Simulation summary

Calculations on ZnO:Sb (P6₃mc) with [Sb] = 8.8×10²⁰ cm⁻³ (2.08% of Zn sites) (neutral impurities periodically arranged on sites of 3m symmetry, undoped crystal's r2SCAN cell dimensions, no spin-orbit interaction) with HSE06 on r2SCAN geometries (remark: not checked against measurements; another form is close in energy, and other methods may prefer it) yield a Fermi level position with respect to the conduction band edge (E<sub>F</sub> − E<sub>c</sub>) of 0.809 eV.
Calculations on Zn in place of one Ti atom 4.7 Å below the Si-terminated C54-TiSi2(111) surface (axes a < b < c) with BEEF-vdW on rescaled rev-vdW-DF2 geometries (remark: the same calculation in rev-vdW-DF2 missed its lab check on pure metals; the clean surface is partly reconstructed) yield an energy to replace one titanium atom with zinc using the elemental solids as reservoirs of 3.44 eV.
With rev-vdW-DF2, we obtain for Ir(acac)(CO)2 adsorbed on Ir(111) precovered with 5.0 O per nm² (1.61 nm² cell, acac: acetylacetonate) a shortest Ir_ads–Ir_surf distance of 2.58 Å, a shortest adsorbate-to-substrate C–Ir bond distance of 1.97 Å, a longest C-C bond length in the adsorbate of 1.50 Å, an Ir–O bond length in the adsorbate of 2.03 Å, a maximum C-O bond length within the adsorbate of 1.30 Å and a maximum Ir-C bond length within the adsorbate of 2.06 Å.
Calculations on SrAu3In3 (space group Pmmn) (r2SCAN structure, axes a < b < c) with DFT-r2SCAN yield a mean Fermi velocity v<sub>F</sub> of 8.35 ×10⁵ m/s.